Compound & Space group & System & Functional & Remark & net magnetic moment μ [μB/atom] & observed \\
\hline
Zr3CrN4 & Pm-3m & in the HfZr3N4 lattice & DFT (PBEsol) & - & 0.40 & - \\
grattarolaite (Fe3PO7) & R3m & - & DFT (PBEsol) & - & 1.36 & - \\
VOSe & Cmmm & -1.2% uniaxial strain parallel to [100] & DFT (PBEsol) & - & 0.33 & - \\
NiPt & R-3m & +1.5% shear, axes [0001] and [11-20] & DFT (PBE) & - & 0.50 & unstrained NiPt (disordered, Fm-3m): saturation moment per atom = 0.25 μB (disordered, vibrating sample magnetometer) \\
ZnGd & Pm-3m & - & DFT (PBEsol) & - & 3.76 & saturation moment per atom = 3.35 μB (CsCl type) \\
Fe3ScC & Pm-3m & in the Fe3AlC lattice & DFT (r2SCAN) & - & 1.06 & - \\
WVS2Te2 & P3m1 & - & rVV10 & - & 0.12 & - \\
MnO2 & P42nm & +1% strain along the [110] axis, no transverse cell relaxation & DFT (PBE) & - & 0.00 & - \\
CoNi3CuAl5 & P4mm & - & DFT (r2SCAN) & - & 0.08 & - \\
VMoSeTe3 & - & two-dimensional crystal, +2.4% in-plane biaxial strain & DFT (PBE) & - & 0.13 & - \\
Sc5FeN6 & P-3m1 & - & DFT (r2SCAN) & - & 0.08 & - \\
Y2Fe3Co4B3 & P6/mmm & - & DFT (PBE) & - & 0.58 & - \\
MoSn2S6 & C2/m & -3.6% equibiaxial strain in (001), other strain components zero & rev-vdW-DF2 & - & 0.07 & - \\
Nb9Co4Si & I4/mcm & - & DFT (PBE) & - & 0.00 & - \\
La2NiGe3 & P6/mmm & - & DFT (PBE) & - & 0.00 & - \\
TaVS2Se2 & P3m1 & - & DFT-LDA & - & 0.12 & - \\
W3MoFe8 & P3m1 & (10-10) biaxial strain, ε = -1% & DFT (PBE) & doubtful & 0.40 & - \\
In2V2O3S3 & C2 & - & vdW-DF-C09 & - & 0.38 & - \\
NdOBr & Cmme & - & PBE0 & - & 0.00 & - \\
MnCoSb2As2 & Pm & pressure: 16 GPa & DFT (PBEsol) & - & 0.09 & - \\
VMoS2Se2 & P-6m2 & - & DFT (PBE) & - & 0.15 & - \\
FePtB & Ima2 & - & DFT-LDA & - & 0.73 & - \\
FeNbS4 & P-6m2 & - & SCAN & - & 0.45 & - \\
RhCo & P-6m2 & - & DFT (PBEsol) & - & 1.17 & - \\
KCoF3 & P4/mmm & - & HSE03 & - & 0.00 & - \\
Na3MnCPO7 & P21/m & +2% uniaxial strain along [001] & PBE+U & - & 0.38 & - \\
RuCo3Cu2 & Pmmm & - & DFT (PBEsol) & - & 0.91 & - \\
MoLi7 & Fm-3m & - & DFT (PBE) & - & 0.41 & - \\
FePS3 & C2/m & - & optB88-vdW & not the ground state & 0.00 & - \\
Co2PdPtCu4 & P4mm & pressure: 10 GPa & DFT (PBEsol) & - & 0.47 & - \\
Mn2Cu3 & C2/m & - & DFT-LDA & - & 1.23 & - \\
K2CoPdF6 & P4/mmm & - & WC & doubtful: a missing or small moment may come from starting with too little spin, or none & 0.25 & - \\